Computed values

| compound | space group | system | method | remark | net magnetic moment of the simulation cell (spin only) [μ_B] | highest spin magnetic moment among all atomic sites [μ_B] |
|---|---|---|---|---|---|---|
| Cd₅HgSSe₅ | R3 | neutral hydrogen interstitial, periodic cell with 24 atoms | DFT-LDA | doubtful: the moment doesn't fit the electron count, so bands are partly filled on this k-mesh | 0.541 | 0.112 |
| tellurium trioxide (TeO₃) | R3̄c | tellurium-site phosphorus, substitution level 1/8 | DFT (PBEsol) | - | 0.999 | 0.136 |
| TaV₂MoO₆ | P1 | oxygen-site fluorine (site 2 of 2), substitution level 1/18 | DFT (PBEsol) | doubtful | 7.999 | 1.630 |
| NaMn₃O₆ | C2/m | oxygen-site fluorine (site 1 of 2), substitution level 1/18 | DFT (PBEsol) | - | 25 | 3.187 |
| BaLaF5 | C2/c | neutral Cu interstitial, 28-atom cell | DFT (PBEsol) | - | 1 | 0.158 |
| NaCrSe₂ | P3̄m1 | chromium-site nickel, substitution level 1/9 | SCAN+rVV10 | - | 25 | 3.088 |
| scandium oxyfluoride (ScOF) | P4₁2₁2 | oxygen-site chlorine, x_Cl = 12.5% | BEEF-vdW | - | 1 | 0.362 |
| cubic perovskite barium zirconate | - | oxygen-site hydrogen, substitution level 1/24 | PBEsol0 | doubtful | 0.250 | 0.037 |